DFT results

Hf2ZrCN2 (space group P-3m1), neutral vacancy on the Zr sublattice (V_Zr), cell size N_atoms = 24 by LAK -> average DOS within approximately ±0.4 eV of the Fermi level 0.164 states/eV per atom